Calculated properties

With rev-vdW-DF2, we obtain for N(ads) on Mo(321) a q_ads (Bader) of -1.22 e, an adsorption-induced work function shift Δφ for a surface area of 1.11 nm² per adsorbate of 0.14 eV and a wavenumber of the stiffest harmonic adsorbate mode of 543 cm⁻¹. Calculations on acetic acid adsorbed on β-Si3N4(0001) with 6.0 OH and 6.0 NH per nm² (not dissociated, surface concentration 0.67E14 cm-2) with r²SCAN+rVV10 (remark: the surface is metastable, as it has a lower form) yield an adsorbate net charge from Bader analysis of 0.01 e and an adsorbate-induced shift of the vacuum level of -0.60 eV. With rev-vdW-DF2, we obtain for CH3C(N)NCH2_ads on copper (111) a q_ads (Bader) of -0.61 e, an adsorption-induced work function shift Δφ for a surface area of 0.9 nm² per adsorbate of -1.29 eV and a wavenumber of the stiffest harmonic adsorbate mode of 3108 cm⁻¹. Calculations on Ta(NMe2)5 adsorbed on α-cristobalite SiO2(101) with 4.9 single silanols per nm² (coverage 0.61 per nm², intact) with r²SCAN+rVV10 (remark: at best metastable, as a reacted form is lower in r2SCAN+rVV10) yield an adsorbate net charge from Bader analysis of 0.08 e and an adsorbate-induced shift of the vacuum level of -0.38 eV. Calculations on cyclo-CCCH(O)CHCH adsorbed on Ru(10-15) with rev-vdW-DF2 yield a q_ads (Bader) of -1.25 e, an adsorption-induced work function shift Δφ for a surface area of 1.35 nm² per adsorbate of -0.29 eV and a wavenumber of the stiffest harmonic adsorbate mode of 3044 cm⁻¹. With r²SCAN+rVV10, we obtain for Mn2(CO)10 bound to hydroxylated α-Al2O3(0001), areal density of bridging OH 15.3/nm² (not dissociated, surface concentration 0.73E14 cm-2) an adsorbate net charge from Bader analysis of -0.02 e and an adsorbate-induced shift of the vacuum level of 0.10 eV. With rev-vdW-DF2, we obtain for CH2CNC_ads on rhodium (111) a q_ads (Bader) of -0.57 e, an adsorption-induced work function shift Δφ for a surface area of 1.01 nm² per adsorbate of -0.11 eV and a wavenumber of the stiffest harmonic adsorbate mode of 3049 cm⁻¹. Calculations on Ti(OMe)4 adsorbed on Ir(111), with a quarter layer of O in fcc hollows (2×2) (not dissociated, surface concentration 0.98E14 cm-2) with r²SCAN+rVV10 (remark: a bond of the surface opens) yield an adsorbate net charge from Bader analysis of 0.13 e and an adsorption-induced work function change of -1.46 eV. With rev-vdW-DF2, we obtain for H(ads) on W(110) a q_ads (Bader) of -0.46 e, an adsorption-induced work function shift Δφ for a surface area of 1.14 nm² per adsorbate of -0.01 eV and a wavenumber of the stiffest harmonic adsorbate mode of 1215 cm⁻¹. With r²SCAN+rVV10, we obtain for CO on clean TiN(100) (not dissociated, surface concentration 0.86E14 cm-2) (remark: the program warned about an electronic state) an adsorbate net charge from Bader analysis of -0.28 e and an adsorption-induced work function change of 0.29 eV. Calculations on ZnMe2 adsorbed on fluorinated monoclinic HfO2(-111), with 18.3 F per nm² (coverage 0.76 per nm², intact) with r²SCAN+rVV10 (remark: the surface is metastable, as it has a lower form) yield an adsorbate net charge from Bader analysis of 0.04 e and an adsorbate-induced shift of the vacuum level of -0.08 eV. With rev-vdW-DF2, we obtain for Si2H6 adsorbed on I-precovered (5.2 nm⁻²) Si-terminated NbSi2(10-12) (A = 1.53 nm²) (remark: the surface itself rearranges; an adsorbed state may be short-lived) a q_ads (Bader) of -0.04 e, a work function change upon adsorption, ΔΦ of -0.04 eV and a wavenumber of the stiffest harmonic adsorbate mode of 2158 cm⁻¹. With rev-vdW-DF2, we obtain for Ti(CH3NCH2)(N(CH3)2) adsorbed on Si-terminated C49-TiSi2(021) (axes a < c < b) a q_ads (Bader) of -0.41 e, an adsorption-induced work function shift Δφ for a surface area of 1.36 nm² per adsorbate of -0.97 eV and a wavenumber of the stiffest harmonic adsorbate mode of 3003 cm⁻¹. With rev-vdW-DF2, we obtain for Al(EtCp)Cl adsorbed on Al/Ni-terminated NiAl(110) a q_ads (Bader) of 0.16 e, an adsorption-induced work function shift Δφ for a surface area of 0.94 nm² per adsorbate of -0.50 eV and a wavenumber of the stiffest harmonic adsorbate mode of 3133 cm⁻¹. Calculations on Ni(EtCp)2 adsorbed on Ni-terminated δ-Ni2Si(100) (axes b < a < c) precovered with 22.9 Ni per nm² (1.57 nm² cell) with rev-vdW-DF2 yield a q_ads (Bader) of 0.11 e, a work function change upon adsorption, ΔΦ of -1.12 eV and a wavenumber of the stiffest harmonic adsorbate mode of 3152 cm⁻¹. Calculations on Ti(NMe2)4 adsorbed on bare monoclinic ZrO2(-111) (coverage 0.75 per nm², intact) with r²SCAN+rVV10 yield an adsorbate net charge from Bader analysis of 0.07 e and an adsorbate-induced shift of the vacuum level of -0.72 eV. Calculations on PhSH adsorbed on Si(100)-(2×1), with one Cl on each dimer atom (not dissociated, surface concentration 0.85E14 cm-2) with r²SCAN+rVV10 yield an adsorbate net charge from Bader analysis of 0.03 e and an adsorbate-induced shift of the vacuum level of 0.02 eV. Calculations on atomic N adsorbed on hydroxylated wurtzite ZnO(10-10), with 3.0 terminal OH, 3.0 bridging OH and 3.0 H2O per nm² (adsorbate loading of 0.75 per nm²) with r²SCAN+rVV10 (remark: at best metastable, as a reacted form is lower in r2SCAN+rVV10; a bond of the surface opens) yield an adsorbate net charge from Bader analysis of -0.43 e, an adsorbate-induced shift of the vacuum level of 0.16 eV and an absolute Hirshfeld spin moment of the adsorbate of 0.75 μ_B. Calculations on atomic Cl adsorbed on Si0.5Ge0.5(100)-(2×1), with one Cl on each dimer atom (adsorbate loading of 0.82 per nm²) with r²SCAN+rVV10 (remark: distant slab atoms move, so it may depend on the cell's size; one random arrangement of the alloy; a bond of the surface opens) yield an adsorbate net charge from Bader analysis of -0.74 e, an adsorbate-induced shift of the vacuum level of -0.05 eV and an absolute Hirshfeld spin moment of the adsorbate of 0.09 μ_B. With rev-vdW-DF2, we obtain for Co(PF3)_ads on cobalt (0001) (remark: a bond is so stretched that an adsorbate may be little more than its pieces; a ligand is bound by another atom than usual; some starts fell apart, so it may be short-lived) a q_ads (Bader) of 0.00 e, an adsorption-induced work function shift Δφ for a surface area of 0.85 nm² per adsorbate of -0.22 eV and a wavenumber of the stiffest harmonic adsorbate mode of 799 cm⁻¹. With rev-vdW-DF2, we obtain for AlH2 on Al-terminated γ-TiAl(110) (remark: some starts fell apart, so it may be short-lived) a q_ads (Bader) of -0.67 e, an adsorption-induced work function shift Δφ for a surface area of 1.37 nm² per adsorbate of 0.19 eV and a wavenumber of the stiffest harmonic adsorbate mode of 1820 cm⁻¹. With rev-vdW-DF2, we obtain for CNC_ads on nickel (111) a q_ads (Bader) of -0.84 e, an adsorption-induced work function shift Δφ for a surface area of 0.85 nm² per adsorbate of 0.17 eV and a wavenumber of the stiffest harmonic adsorbate mode of 1147 cm⁻¹. With r²SCAN+rVV10, we obtain for Pt(MeCp)Me3 adsorbed on a free monolayer of MoS2 (not dissociated, surface concentration 0.72E14 cm-2) an adsorbate net charge from Bader analysis of 0.00 e and an adsorbate-induced shift of the vacuum level of -0.16 eV. Calculations on AlHF(ads) on Al3Ti(110) with Al termination with rev-vdW-DF2 yield a q_ads (Bader) of -0.59 e, an adsorption-induced work function shift Δφ for a surface area of 1.4 nm² per adsorbate of 0.20 eV and a wavenumber of the stiffest harmonic adsorbate mode of 1836 cm⁻¹.